Computed values

Within hybrid DFT (HSE06), an As vacancy near the interface of Al2O3 on cation-terminated In0.5Ga0.5As(001) (7.9 Å into the In0.5Ga0.5As from interface 1, the upper cation-terminated (001) face of In0.5Ga0.5As against Al2O3, at a site bonded to 2 Ga + 2 In) (remark: one site in one model; one charge is only metastable; not converged with the cell's size; this method missed its lab check; includes rebonding) is found to have a trap energy ET − Ev in In0.5Ga0.5As band-edge reference, vertical transition 0 → -1 of 1.10 eV, an E(q = -1, geometry of q = 0) − E(q = -1, relaxed geometry) of 0.43 eV, a trap energy ET − Ev in In0.5Ga0.5As band-edge reference, vertical transition -1 → 0 of 0.35 eV, an E(q = 0, geometry of q = -1) − E(q = 0, relaxed geometry) of 0.33 eV and a ΔQ (0/-1) of 8.2 amu^½ Å.